LAK on r2SCAN geometries predicts that a Zn atom (bonded to 5 O; to 4 O without the defect; 3.26 Å from the defect) at an O vacancy holding two H (charge +2; as one H on metal and a hydroxyl; the missing O was bonded to 2 Ga and 1 Zn; nearest metals Ga at 1.5 Å, Zn at 2.4 Å, Ga at 2.5 Å, Zn at 3.1 Å and Zn at 3.3 Å) in amorphous gallium zinc oxide with an atomic Ga:Zn ratio of 1:1 (remark: such values missed their lab check; a learned potential made the glass) has a ⁶⁷Zn quadrupolar coupling constant C_Q of -10.9 MHz. r2SCAN meta-GGA gives a Zn atom (bonded to 4 O; 3.81 Å from the defect) at two interstitial H from a split H2 (charge 0; as one H on metal and a hydroxyl; the metals nearest to either H are Zn at 1.7 Å, Zn at 1.8 Å, Zn at 2.2 Å, In at 2.6 Å and In at 2.8 Å) in amorphous oxide with a metal composition of In:Ga:Zn = 2:1:3 (remark: such values missed their lab check; a learned potential made the glass) a ⁶⁷Zn quadrupolar coupling constant C_Q of 23.2 MHz and an asymmetry parameter η of the electric field gradient tensor of 0.81. HSE06 on r2SCAN geometries predicts that a Zn atom (neighbours O at 1.94, 1.98 and 1.99 Å; H at 1.67 Å; nearest metal Zn at 2.98 Å; 1.67 Å from the defect) at an O vacancy holding one H (charge -1; as H on metal; the missing O was bonded to 3 In and 1 Zn; nearest metals In at 2.2 Å, In at 2.2 Å, Zn at 2.3 Å, In at 2.3 Å and In at 3.1 Å) in amorphous indium zinc oxide with an atomic In:Zn ratio of 1:2 (remark: such values missed their lab check; a learned potential made the glass; it may ionize in a larger cell; metals trap two of the electrons, and in HSE06 such forms are almost never as stable as charge +1) has a ⁶⁷Zn quadrupolar coupling constant C_Q of 24.6 MHz and an asymmetry parameter η of the electric field gradient tensor of 0.37. r2SCAN meta-GGA gives a Zn atom (bonded to 5 O; 3.48 Å from the defect) at interstitial H (charge +1; as a hydroxyl; nearest metals Zn at 2.4 Å, Zn at 2.4 Å, Zn at 2.5 Å, In at 2.7 Å and Zn at 2.7 Å) in amorphous indium zinc oxide with an atomic In:Zn ratio of 1:5 (remark: such values missed their lab check; a learned potential made the glass) a ⁶⁷Zn quadrupolar coupling constant C_Q of -16.5 MHz and an asymmetry parameter η of the electric field gradient tensor of 0.44. r2SCAN meta-GGA gives a Zn atom (bonded to 5 O; 3.42 Å from the defect) at interstitial H (charge +1; as a hydroxyl; nearest metals Zn at 2.5 Å, Zn at 2.5 Å, Zn at 2.6 Å, Zn at 2.8 Å and Zn at 2.9 Å) in amorphous gallium zinc oxide with an atomic Ga:Zn ratio of 1:5 (remark: such values missed their lab check; a learned potential made the glass; includes a lasting rearrangement of the glass; the sign means little, as η is near 1) a ⁶⁷Zn quadrupolar coupling constant C_Q of -24.0 MHz and an asymmetry parameter η of the electric field gradient tensor of 0.95. LAK on r2SCAN geometries gives a Zn atom (neighbours O at 1.90, 1.99 and 2.00 Å; H at 1.68 Å; nearest metal Zn at 2.56 Å; 1.68 Å from the defect) at interstitial H (charge -1; as H on metal; nearest metals Zn at 1.7 Å, Zn at 1.7 Å, Zn at 2.6 Å, Ga at 2.7 Å and Zn at 2.7 Å) in amorphous gallium zinc oxide with an atomic Ga:Zn ratio of 1:2 (remark: such values missed their lab check; a learned potential made the glass; usually not the lowest form at this charge; the sign means little, as η is near 1) a ⁶⁷Zn quadrupolar coupling constant C_Q of 19.0 MHz and an asymmetry parameter η of the electric field gradient tensor of 0.84. r2SCAN meta-GGA predicts that a Zn atom (with a share of the trapped electrons; neighbours O at 2.00, 2.01 and 2.08 Å; nearest metal Zn at 2.39 Å; 2.55 Å from the defect) at interstitial H (charge -1; as a hydroxyl; nearest metals Ga at 2.4 Å, Zn at 2.5 Å, Zn at 3.1 Å, Ga at 3.1 Å and Zn at 3.2 Å) in amorphous gallium zinc oxide with an atomic Ga:Zn ratio of 2:1 (remark: such values missed their lab check; a learned potential made the glass; it may ionize in a larger cell; metals trap two of the electrons) has a ⁶⁷Zn quadrupolar coupling constant C_Q of -17.0 MHz and an asymmetry parameter η of the electric field gradient tensor of 0.59. HSE06 on r2SCAN geometries gives a Zn atom (neighbours O at 1.85, 1.90 and 1.94 Å; nearest metal Zn at 2.73 Å; 2.59 Å from the defect) at an O vacancy (charge +2; the missing O was bonded to 1 In and 3 Zn; nearest metals Zn at 2.3 Å, In at 2.3 Å, Zn at 2.6 Å, Zn at 2.7 Å and Zn at 2.7 Å) in amorphous indium zinc oxide with an atomic In:Zn ratio of 1:3 (remark: such values missed their lab check; a learned potential made the glass) a ⁶⁷Zn quadrupolar coupling constant C_Q of 51.9 MHz and an asymmetry parameter η of the electric field gradient tensor of 0.55. r2SCAN meta-GGA predicts that a Zn atom (bonded to 4 O; 3.70 Å from the defect) at interstitial H (charge +1; as a hydroxyl; nearest metals Ga at 2.5 Å, Zn at 2.6 Å, In at 3.0 Å, Zn at 3.0 Å and Zn at 3.1 Å) in amorphous oxide with a metal composition of In:Ga:Zn = 1:3:6 (remark: such values missed their lab check; a learned potential made the glass) has a ⁶⁷Zn quadrupolar coupling constant C_Q of 16.7 MHz and an asymmetry parameter η of the electric field gradient tensor of 0.72.